Mo2CH (I41/amd); r2SCAN meta-GGA; formation energy from the elements: -0.1 eV/atom
hexagonal Li2Sb (P-62c, no. 190); r2SCAN meta-GGA; formation energy from the elements: -0.7 eV/atom
HfTc2Al (Fm-3m); DFT (PBEsol); formation energy from the elements: -0.3 eV/atom
rhombohedral Ba3GeO (R-3c, no. 167); r2SCAN meta-GGA; formation energy from the elements: -1.5 eV/atom
tetragonal FeTlS2 (I-4m2, no. 119); r²SCAN+rVV10; formation energy from the elements: -0.5 eV/atom
trigonal Ca2Na2N (P-3m1, no. 164); r2SCAN meta-GGA; formation energy from the elements: -0.5 eV/atom
KAlSiO4 (I-4); r2SCAN meta-GGA; formation energy from the elements: -3.0 eV/atom; vs experiment: KAlSiO4 (kalsilite, P63): formation enthalpy = -2111.8 kJ/mol (298 K)
tetragonal Ir2NpSi2 (P4/nmm, no. 129); r2SCAN meta-GGA; formation energy from the elements: -1.0 eV/atom